Computed values

RPBE on rescaled rev-vdW-DF2 geometries run on atomic fluorine occupying a subsurface interstice of aluminum/scandium-terminated Al3Sc(111), 1.1 F atoms/nm², lowest-energy site within 2.15 Å below the surface (remark: the same calculation in rev-vdW-DF2 missed its lab check on pure metals) finished: absorption energy E_abs of F referenced to HF(g) − 1/2 H2(g) (negative when exothermic) = 0.57 eV, energy referenced to fluorine adsorbed on the surface = 2.06 eV
BEEF-vdW on rescaled rev-vdW-DF2 geometries run on C at a subsurface interstitial site of Ir(100), 1.7 C atoms/nm², lowest-energy site within 2.15 Å below the surface (remark: the same calculation in rev-vdW-DF2 missed its lab check on pure metals; the real surface reconstructs, unlike this one) finished: E_abs(C) relative to gas-phase CH4 minus 2 H2 (negative = energetically favorable) = 3.39 eV, energy referenced to carbon adsorbed on the surface = 2.35 eV
rev-vdW-DF2 run on subsurface interstitial O under the Rh(111) surface, 1.8 O atoms/nm², most stable site up to 2.15 Å deep (remark: this method missed its lab check on pure metals) finished: E_abs (O reference: H2O(g) − H2(g), exothermic if < 0) = 3.05 eV, energy referenced to oxygen adsorbed on the surface = 2.91 eV
rev-vdW-DF2 run on subsurface interstitial P under the Si-terminated CoSi2(111) surface, 2.0 P atoms/nm², most stable site up to 2.58 Å deep (remark: this method missed its lab check on pure metals; the thin clean slab is slightly more stable with its upper planes slid; metastable, as a structure with a displaced host atom lies over 1 eV lower) finished: absorption energy of P relative to PH3(g) − 3/2 H2(g) (negative = exothermic) = 2.49 eV, energy referenced to phosphorus adsorbed on the surface = 3.12 eV